Simulation summary

ordered In₀.₂₅Ga₀.₇₅Te₀.₅Se₀.₂₅S₀.₂₅, two-dimensional (2D) nanosheet / GGA-PBE (remark: doubtful) / valence band maximum below the vacuum level 5.4 eV
ordered Mg₀.₁₂₅Zn₀.₈₇₅O (Fm-3m) / rigid-ion Morse (force field) / V/N 9 A^3/atom
CuAlTe2 (I-42d) / GGA-PBE / lattice parameter a 6.096 Å / c-axis lattice parameter 12.11 Å / theoretical density 5.102 g/cm³ / mean nearest-neighbour distance 2.619 Å / shortest interatomic distance 2.604 Å [measured: a = 5.976, c = 11.8 Å (chalcopyrite, 298 K), density = 5.47 g/cm³ (chalcopyrite, 298 K)]
WGeSi (P4/mmm), (110) surface, 4.6 Å film / GGA-PBE (remark: doubtful: it includes the strain energy of another functional's geometry) / γ_surf 1.8 J/m²
Nb4AlC3 (P63/mmc), Hf substituting for Nb (3-fold site), 12.5% Hf / SCAN / DOS near EF (about ±0.4 eV) 0.234 states/eV per atom
HfZr₂Se₆ (R-3), two-dimensional (2D) nanosheet, 1 layer / PBE0@PBE / calculated smallest valence-to-conduction band gap at the same k-point 2.873 eV
ordered Sn₀.₅Ge₀.₅O₂(1 0 0) surface (P-42₁m), 4.6 Å film / PBE0@PBE / calculated Eg 5.0 eV
Hf₃TaSSe₇, two-dimensional (2D) nanosheet / revPBE / work function 4.9 eV